DFT results

PBEsol predicts that SmBiV2O8 (I-4m2) (remark: without LO-TO splitting) has a highest optical phonon frequency at Γ of 924 1/cm. r2SCAN gives Bi2HgSe2Cl4 (Pnnm) (remark: without LO-TO splitting) a highest optical phonon frequency at Γ of 259 1/cm. r2SCAN+rVV10 predicts that KPb2SbTe4 (P63/mmc) (remark: without LO-TO splitting) has a highest optical phonon frequency at Γ of 157 1/cm. HSE06 gives KF3 (R-3m) (remark: without LO-TO splitting) a highest optical phonon frequency at Γ of 503 1/cm. r2SCAN+rVV10 gives Nowotny–Juza LiMgAs (remark: without LO-TO splitting) a highest optical phonon frequency at Γ of 331 1/cm. r2SCAN predicts that cubic Pb2MgWO6 (remark: without LO-TO splitting) has a highest optical phonon frequency at Γ of 849 1/cm. r2SCAN predicts that LiCa2AsO (Ima2) (remark: without LO-TO splitting) has a highest optical phonon frequency at Γ of 462 1/cm. r2SCAN+rVV10 gives ZrNI (Cc) (remark: without LO-TO splitting) a highest optical phonon frequency at Γ of 729 1/cm. r2SCAN+rVV10 gives K3NbTe3Se (Pnma) (remark: without LO-TO splitting) a highest optical phonon frequency at Γ of 327 1/cm. r2SCAN predicts that Na3MoO4Cl (P-43m) (remark: without LO-TO splitting) has a highest optical phonon frequency at Γ of 912 1/cm. HSE06 gives P4O7 (P1) (remark: without LO-TO splitting) a highest optical phonon frequency at Γ of 1326 1/cm. HSE06 gives ferruccite (NaBF4) (remark: without LO-TO splitting) a highest optical phonon frequency at Γ of 1121 1/cm.